Calculated properties

- gas-phase addition Mo((CH3)3CN)2Cl2 + BCl3 → Mo(BCl2NC(CH3)3)((CH3)3CN)Cl3: ωB97X-D3(BJ) Mo partial charge in the first reactant (Hirshfeld scheme) 0.70 e, internuclear distance of the reacting B–Cl bond in the second reactant 1.74 Å, Mayer bond order in reactant 2 of the B–Cl bond involved in the reaction 1.33, Hirshfeld charge on B in the second reactant 0.16 e
- gaseous Rh(C5Me5)(CO)2, name: dicarbonyl(pentamethylcyclopentadienyl)rhodium: binary-encounter-Bethe (BEB) theory on G0W0 levels//ωB97X-D3(BJ) (remark: not checked against measurements) total cross section for ionization by electron impact at 8 eV 0.310 Å², total cross section for ionization by electron impact at 10 eV 1.41 Å², total cross section for ionization by electron impact at 12 eV 3.02 Å², total cross section for ionization by electron impact at 15 eV 6.41 Å², total cross section for ionization by electron impact at 20 eV 14.7 Å², total cross section for ionization by electron impact at 30 eV 26.9 Å²
- (101) surface of α-cristobalite SiO2 with a single-silanol density of 4.9 nm⁻², N atom (in C8H17CoN2; bonded to 2 C and Co; accepting an H bond from O; one of 2 alike) of the adsorbed product of the step O-H* + Co(iPr-amd)2 → O-Co(iPr-amd)* + HiPr-amd (iPr-amd = N,N'-diisopropylacetamidinato), surface coverage 0.61 nm⁻²: HSE06 ΔSCF on r²SCAN+rVV10 geometries (remark: not checked against measurements; the product may have lower forms) N 1s XPS peak shift in binding energy, referenced to N with 3 bonded H neighbours in NH3 vapour -2.24 eV
- alpha-Al2O3 (R-3c, no. 167), germanium–chlorine defect pair (GeAl–ClO), charge -1, spin 1/2, about C1 symmetry, nucleus: Al with 5 O at 1.80 to 1.99 Å and 1 Cl at 2.12 Å, 4.4 Å from the atom with the most spin: DD-PBE0 on HSE06 geometries (remark: the isotropic part lacks core polarization) isotropic hyperfine parameter a for ²⁷Al 14.7 MHz, ²⁷Al dipolar hyperfine coupling b (A_∥ = a_iso + 2b) 1.11 MHz